Computed values

1. clean (110) surface of molybdenum, tetrakis(dimethylamido)hafnium adsorbed on a full inhibitor layer of butanal (bound by butanal → C4H7O* + ½ H2; 5.9 per nm²), less one molecule per cell,, slab cell with a surface area of 1.54 nm²: transition-state theory on optB88-vdW//r2SCAN+rVV10 (remark: not checked against measurements; with estimated vibrations) Arrhenius desorption activation energy of the intact molecule at 250 °C 0.83 eV, lg(k_des/s⁻¹), molecular desorption, T = 150 °C 9.2, lg(k_des/s⁻¹), molecular desorption, T = 250 °C 11.1, lg(k_des/s⁻¹), molecular desorption, T = 350 °C 12.4